First-principles data

r2SCAN meta-GGA gives Y2Co5Cu2 (space group R-3m) a volume of 15 Å³/atom.

r2SCAN meta-GGA predicts that Zr2TiMo5N3 (space group P4/mmm) has a volume of 13 Å³/atom.